Simulation summary

HISS gives Cd_Hf in monoclinic HfO2 in No. 14 (N↑ − N↓ equivalent to 2 μB at q = +2 and 1 μB at q = +1) (remark: the same atoms are lower as another defect; the host also self-traps holes; such values missed their lab check) a vertical excitation energy from the VBM to the defect level, initial charge state +2 of 2.18 eV.